Compound  Symmetry  Theory  net magnetization [μ_B/atom]
trigonal BaBi2O6  P-31m  HSE06  0.0